First-principles data

| crystal | space group | system | method | remark | gallium-69 contact hyperfine constant [MHz] | axial hyperfine coupling constant b of ⁶⁹Ga (with A∥ = a + 2b) [MHz] |
|---|---|---|---|---|---|---|
| wurtzite GaN | P63mc | Fe on Ga's site next to interstitial N, charge 0, spin 2, about Cs symmetry, nucleus: Ga with 4 N at 1.94 to 1.96 Å, 3.18 Å from the atom with the most spin | PBEsol on HSE06 geometries | the isotropic part lacks core polarization | 1.29 | 0.69 |
| β-Ga2O3 | C2/m, monoclinic | W-on-Ga substitution (WGa), charge 0, spin 3/2, on the Ga site with 6 O at a mean 2.00 Å, about Cs symmetry, nucleus: Ga with 4 O at 1.83 to 1.87 Å, 3.33 Å from the atom with the most spin | DD-PBE0 on HSE06 geometries | rough, as it's sensitive to the k-mesh; the isotropic part lacks core polarization | 17.2 | 0.74 |